Q: What does HSE06 hybrid DFT give for MgCdZn2Te4 (space group No. 160) (carriers: both)?
A: The HSE06 minimum same-k energy spacing from the lowest conduction band to the next near the conduction band minimum (up to 5 eV) is 0.60 eV, the hole mass m_h along the lowest-mass direction with the HSE06 hybrid functional is 0.28 m_0, the m_h* in the heaviest direction (HSE06) is 15.7 m_0, the assured DOS mass m_d* for holes from HSE06 is 0.61 m_0, the HSE06 hole complexity factor is 1.8 and the assured hole complexity factor calculated with the HSE06 hybrid functional is 1.8.